DFT results

Q: What does DFT-PBEsol give for In$_{2}$Si$_{2}$O$_{7}$ in P2$_{1}$/m (with the lattice vectors of Y$_{2}$Si$_{2}$O$_{7}$)?
A: The calculated direct band gap is 2.141 eV.

Q: What does PBEsol+DMFT give for TiNiSi-type MnCoSi ((001) plane strained biaxially by +2%)?
A: The maximum long-time d-shell magnetic moment in the paramagnetic phase is 2.755 μ_B and the maximum instantaneous local moment of a d shell is 3.106 μ_B.

Task: estimate the SevenNet-0 (machine-learned potential) result for Ga$_{2}$AlNSb$_{2}$ in P3m1 (remark: without LO-TO splitting).
Answer: ω$_{max}$(Γ) 635 cm-1

Task: estimate the rev-vdW-DF2 result for Al$_{6}$Se$_{5}$S in P3m1.
Answer: electron effective mass m* 0.45 m₀